{"formula": "EtOH adsorbed on fluorinated rutile GeO2(110), with 5.6 terminal F and 5.6 bridging F per nm²", "case": "coverage 0.93 per nm², intact", "xc": "r²SCAN+rVV10", "remark": "the gap nearly closes, so it's sensitive to the cell and method", "shortest H···F hydrogen-bond distance (adsorbate O-H donor) [Å]": 2.12}
{"formula": "H2O2/fluorinated rutile-SnO2(110) (F_t 4.7 nm⁻², F_br 4.7 nm⁻²)", "case": "molecularly adsorbed at 0.78 per nm²", "xc": "r²SCAN+rVV10", "remark": "the gap nearly closes, so it's sensitive to the cell and method", "shortest H···F hydrogen-bond distance (adsorbate O-H donor) [Å]": 1.75, "largest change in oxygen-oxygen bond length on adsorption [Å]": -0.028, "largest change in O–H bond distance upon adsorption [Å]": 0.015}
{"formula": "EtOH adsorbed on zinc-blende ZnS(110), with one H2S for each top Zn, a third of them split into SH and H", "case": "molecularly adsorbed at 0.82 per nm²", "xc": "r²SCAN+rVV10", "smallest H-acceptor separation among surface-donated S-H···O hydrogen bonds [Å]": 1.73, "largest change in O–H bond distance upon adsorption [Å]": 0.021, "largest change in C–O bond distance upon adsorption [Å]": 0.011}